DFT results

compound & symmetry & method & result \\
\hline
monoclinic FrAu$_{2}$CuS$_{2}$ (francium gold copper sulfide) & C2/m, No. 12 & TASK & hole effective mass m$_{h}$* harmonically averaged over directions 0.606 mₑ \\
trigonal LaMnNbO$_{6}$ (lanthanum manganese niobium oxide) & P312, No. 149 & PBEsol & hole effective mass m$_{h}$* harmonically averaged over directions 1.950 mₑ; G$_{H}$ 53.85 GPa; Young's modulus E in the Hill approximation 144.3 GPa; second-order elastic constant C$_{11}$ 263.7 GPa; second-order elastic constant C$_{12}$ 132.2 GPa; second-order elastic constant C$_{13}$ 104.9 GPa \\